DFT results

near-interfacial O vacancy in the Al2O3/InAs(001) heterostructure (In-terminated substrate), 3.2 Å into the amorphous Al2O3 from interface 2, the lower cation-terminated (001) face of InAs against Al2O3, at a site bonded to 3 Al; TASK (remark: one site in one model; a metastable level in HSE06; a nearby site is lower; a lower state of another sort isn't counted; the same calculation in HSE06 missed its lab check); defect transition level (+1/0) above EV of InAs 0.49 eV
interstitial H close to the interface of HfO2 on the In-terminated (001) surface of InAs, 7.1 Å into the InAs from interface 2, the lower cation-terminated (001) face of InAs against HfO2, bonded to 1 As at charge +1, bonded to 1 In at charge -1; r2SCAN meta-GGA (remark: one site in one model; one charge is only metastable; its depth differs with its charge; the same calculation in HSE06 missed its lab check); defect transition level (+1/0) above EV of InAs 1.09 eV; defect transition level (+1/-1) above EV of InAs 0.65 eV; defect transition level (0/-1) above EV of InAs 0.20 eV